Simulation summary

Crystal, System, Method, Remark, IR intensity per cell from the dynamic dipole normal to the surface [km/mol]
α-cristobalite SiO2(101) surface with 4.9 single silanol groups per nm², "band of the antisymmetric deformation of CH3 bonded to Si (6 modes per cell) at the reacting site after the step Hf-O-H* + SiMe3(NMe2) → Hf-O-SiMe3* + HNMe2 (earlier: HfCl4 binds at O-H and loses Cl as HCl, then H2O replaces the grafted group's Cl with OH, releasing HCl (three times)), 1.6 nm² per periodic cell", rev-vdW-DF2, not checked against measurements; another conformer than in r2SCAN+rVV10; the product may have lower forms, 3.3